According to PBEsol, BaPtTeO6(11-20) (P312) (5.3 Å thick film) (remark: doubtful: the cells may differ in a second way, such as a distortion that only some of them made, so their differences needn't come from the stated change) has an electron affinity χ of 6.02 eV.
According to PBEsol+DMFT, Nb substituting for W in W2N3 (P63/mmc) (1 in 16) has a largest long-lived d-shell local moment in the paramagnetic state of 0.000 μ_B and an instantaneous d-shell moment (maximum over sites) of 1.553 μ_B.
At the PBEsol level, TaW3Mo8(0 0 1) (Immm) (14.2 Å thick film) shows a surface energy per unit area of 3.70 J/m².
At the r²SCAN level, ZrBi (P4/nmm) shows an electronic DOS in a window of about ±0.2 eV centered on the Fermi energy of 0.545 states/eV per atom and an average electron speed at the Fermi level of 5.358 10⁵ m/s.
According to r2SCAN+SOC, a neutral Si monovacancy (next to 3 Ge and 1 Si) in Sn5Ge4Si3 (Cm) (pure-element reservoirs, 36-atom supercell) (remark: doubtful: it includes the strain energy of another functional's geometry) has an energy of formation of 0.27 eV.
At the HSE06 level, the (10-10) surface of Cs2LiCrBr6 (P-3m1) (6.4 Å film) shows an electron affinity χ of 3.36 eV.
At the r²SCAN level, CaLa4Zn5(1 1 0) (P4/mmm) (5.2 Å thick film) shows a vacuum work function of 2.81 eV.
At the SevenNet-l3i5 (machine-learned potential) level, Cs2SnCl2I2 (I4/mmm) shows a G_Hill of 3.84 GPa, a Hill Young's modulus EH of 10.41 GPa, a C11 of 29.26 GPa, a C12 of 8.13 GPa, a C13 of 4.54 GPa and a C33 of 19.11 GPa.
At the PBEsol level, Fe substituting for Ni (site 3 of 3) in MoNi5 (Cmmm) (1 in 30) shows a substitution energy of 0.25 eV.
At the r²SCAN level, a neutral W monovacancy in WPd6Zn (P4/mmm) (simulation box of 32 atoms) shows an average nearest-neighbor outward relaxation at the defect site of 0.027 Å and a displacement d_max of the most displaced host atom of 0.065 Å.
According to r2SCAN+SOC, an In substitutional on Au in AuCuAl (Ama2) (site fraction 1/12) (remark: doubtful: it includes the strain energy of another functional's geometry) has a substitution energy of 1.03 eV.
At the HSE06+D3(BJ) level, P substituting for S (site 7 of 7) in W4S7Te (Pm) (1 in 28) shows a theoretical maximum gap around the Fermi energy of 0.829 eV and a theoretical HOMO-LUMO gap of 0.000 eV.
According to vdW-DF2, a neutral Al monovacancy (5-fold site) in La3Au8Al3 (P-1) (simulation box of 28 atoms) has an electronic DOS in a window of about ±0.4 eV centered on the Fermi energy of 0.558 states/eV per atom.
According to HSE06, the (110) surface of CoCu3Al (I4mm) (3.8 Å film) (remark: doubtful: it includes the strain energy of another functional's geometry) has a surface energy per unit area of 1.37 J/m².
According to LDA, Mg2Pt (I4/mcm) (remark: doubtful) has an electronic DOS in a window of about ±0.2 eV centered on the Fermi energy of 0.201 states/eV per atom.
At the PBEsol level, a neutral Ga-on-Na antisite defect in NaIn2GaF6 (Fm-3m) (pure-element reservoirs, 40-atom supercell) shows an energy of formation of 3.35 eV.